DFT results

crystal, space group, system, method, result
VRu8, I4/mmm, on the lattice of VNi8, PBEsol+DMFT, largest local d moment surviving at long times in the paramagnet 0.146 μ_B; largest instantaneous d-shell magnetic moment 1.763 μ_B; quasiparticle mass enhancement 1.148
TaMnNiRh, I-4m2, -, TM, computed bandgap energy 0.00 eV